Calculated properties

Formula  System  Method  Remark  ²⁷Al principal hyperfine constant A$_{ii}$ (smallest in magnitude) [MHz]  Intermediate-magnitude principal component of A(²⁷Al) [MHz]  Principal ²⁷Al hyperfine coupling of largest magnitude [MHz]
cubic yttrium oxide  defect pair of a substitutional Ca impurity at the Y site and a substitutional Al impurity at the Y site, charge 0, spin 1/2, on the Y site with 6 O at a mean 2.28 Å and the Y site with 6 O at a mean 2.28 Å, about C1 symmetry, nucleus: Al with 4 O at 1.83 to 1.88 Å, part of the defect, 2.86 Å from the atom with the most spin  HSE06 hybrid DFT  a lower, rearranged state exists; the isotropic part lacks core polarization  -5.70  -6.67  -6.97